Computed values

AM05 run on BeMn3Te4 (P3m1), at the lattice parameters of BeCd3Te4 finished: total magnetic moment per atom = 1.88 μB/atom
GGA-PBEsol run on Hg2Cd3S2Te3 (Imm2), at the lattice parameters of Hg2Zn3S2Te3 finished: softest optical mode frequency at q = 0 (negative if unstable) = -28.17 cm⁻¹